Formula	Space group	Case	Theory	Remark	Result
cubic In₂O₃	-	N_O center, charge 0, spin 1/2, about C1 symmetry, nucleus: N with 4 In at 2.13 to 2.48 Å, part of the defect and with the most spin	PBEsol on HSE06 geometries	-	isotropic ¹⁴N hyperfine coupling a 19.8 MHz; axial ¹⁴N hyperfine coupling b (A∥ = a + 2b) 31.5 MHz; quadrupole coupling eQVzz/h of ¹⁴N 4.53 MHz; net spin on the atom (in its Voronoi cell) 0.725 electrons
monoclinic HfO₂	P2₁/c, monoclinic	(N_O + N_O) complex, charge +2, spin 1, on the O site with 3 Hf at a mean 2.08 Å and the O site with 3 Hf at a mean 2.08 Å, about C1 symmetry, nucleus: N with 1 N at 1.27 Å and 3 Hf at 2.26 to 2.35 Å, part of the defect, 1.27 Å from the atom with the most spin	hybrid DFT (HSE06)	-	isotropic ¹⁴N hyperfine coupling a 9.98 MHz; axial ¹⁴N hyperfine coupling b (A∥ = a + 2b) -9.82 MHz; quadrupole coupling eQVzz/h of ¹⁴N -1.68 MHz; field-gradient asymmetry η 0.11; net spin on the atom (in its Voronoi cell) 0.747 electrons; net s spin on the atom (in its PAW sphere) 0.015 electrons
sinoite (N₂OSi₂)	-	(C_N + V_O) complex, charge +2, spin 1/2, about C1 symmetry, nucleus: N with 3 Si at 1.71 to 1.74 Å, 2.84 Å from the atom with the most spin	r2SCAN on HSE06 geometries	in a test radical the isotropic part was over 25% off the all-electron value	isotropic ¹⁴N hyperfine coupling a 7.43 MHz; axial ¹⁴N hyperfine coupling b (A∥ = a + 2b) 1.93 MHz
wurtzite AlN	P63mc	C on Al's site, charge 0, spin 1/2, about Cs symmetry, nucleus: N with 1 C at 1.49 Å and 3 Al at 1.94 to 2.00 Å, 1.49 Å from the atom with the most spin, mean of 2 alike	r2SCAN on HSE06 geometries	in a test radical the isotropic part was over 25% off the all-electron value	isotropic ¹⁴N hyperfine coupling a 0.70 MHz; axial ¹⁴N hyperfine coupling b (A∥ = a + 2b) 2.70 MHz
beta-N₄Si₃	-	(C_N + P_Si) complex, charge +1, spin 1/2, on the N site with 3 Si at a mean 1.73 Å, about Cs symmetry, nucleus: N with 1 P at 1.66 Å and 2 Si at 1.78 Å, 2.77 Å from the atom with the most spin, mean of 2 alike	DD-PBE0 on HSE06 geometries	-	isotropic ¹⁴N hyperfine coupling a 3.58 MHz; axial ¹⁴N hyperfine coupling b (A∥ = a + 2b) 1.28 MHz; quadrupole coupling eQVzz/h of ¹⁴N -3.18 MHz; net spin on the atom (in its Voronoi cell) 0.019 electrons
α-quartz SiO2	P3221	Mg on Si's site next to N on O's site, charge +2, spin 1/2, about C1 symmetry, nucleus: N with 2 O at 1.31 to 1.47 Å, part of the defect and with the most spin	PBEsol on HSE06 geometries	-	isotropic ¹⁴N hyperfine coupling a 22.5 MHz; axial ¹⁴N hyperfine coupling b (A∥ = a + 2b) 42.8 MHz; quadrupole coupling eQVzz/h of ¹⁴N 5.33 MHz; net spin on the atom (in its Voronoi cell) 0.722 electrons
α-GaN	-	Hᵢ center, charge 0, spin 1/2, about C3v symmetry, nucleus: N with 4 Ga at 1.94 to 1.95 Å, 5.18 Å from the atom with the most spin, mean of 3 alike	DD-PBE0 on HSE06 geometries	this charge is never the stable one	isotropic ¹⁴N hyperfine coupling a 2.21 MHz; axial ¹⁴N hyperfine coupling b (A∥ = a + 2b) 0.35 MHz; quadrupole coupling eQVzz/h of ¹⁴N 0.06 MHz; net spin on the atom (in its Voronoi cell) 0.007 electrons
BN	F-43m, cubic	O_N center, charge 0, spin 1/2, about Td symmetry, nucleus: N with 4 B at 1.56 to 1.57 Å, 3.88 Å from the atom with the most spin, mean of 12 alike	r2SCAN on HSE06 geometries	this charge is never the stable one; may not be the lowest state of this charge; not fully relaxed; the cell is far too small for this state; in a test radical the isotropic part was over 25% off the all-electron value	isotropic ¹⁴N hyperfine coupling a 12.1 MHz; axial ¹⁴N hyperfine coupling b (A∥ = a + 2b) 0.01 MHz
4H-SiC	P63mc	N on C's site next to a vacancy of Si, 4H polytype, charge -2, spin 1/2, on the hexagonal site of C and the quasi-cubic site of Si, about C1 symmetry, nucleus: N with 3 Si at 1.76 to 1.77 Å, part of the defect, 3.49 Å from the atom with the most spin	hybrid DFT (HSE06)	-	isotropic ¹⁴N hyperfine coupling a 0.09 MHz; axial ¹⁴N hyperfine coupling b (A∥ = a + 2b) 0.43 MHz; quadrupole coupling eQVzz/h of ¹⁴N -2.75 MHz; field-gradient asymmetry η 0.08; net spin on the atom (in its Voronoi cell) 0.006 electrons; net p spin on the atom (in its PAW sphere) 0.004 electrons
alpha-Al₂O₃	R-3c, rhombohedral	(N_O + V_Al) complex, charge -3, spin 1/2, about C1 symmetry, nucleus: N with 3 Al at 1.82 to 1.89 Å, part of the defect and with the most spin	DD-PBE0 on HSE06 geometries	-	isotropic ¹⁴N hyperfine coupling a 24.3 MHz; axial ¹⁴N hyperfine coupling b (A∥ = a + 2b) 40.2 MHz; quadrupole coupling eQVzz/h of ¹⁴N 6.19 MHz; net spin on the atom (in its Voronoi cell) 0.881 electrons